First-principles data

Compound & Space group & Method & V/N [Å³/atom] \\
\hline
AlAs2Ge2LiSi5 & C2/m & DFT (r2SCAN) & 21.3 \\
SrAlGeO3(BO3) & P-3 & DFT (r2SCAN) & 11.5 \\
FeGe2Mn & P21 & DFT (r2SCAN) & 13.6 \\
LiAlGe3 & Pnma & HSE06+D3 & 19.3 \\